r2SCAN+rVV10 run on monoclinic Na₂PdO₂ (space group No. 12), nonmagnetic calculation finished: D_calc = 4.71 g/cm³, cohesive energy (E_coh) = 3.71 eV atom⁻¹; vs measured: Na2PdO2 (orthorhombic): density = 4.6 g/cm³ (X-ray density, X-ray diffraction)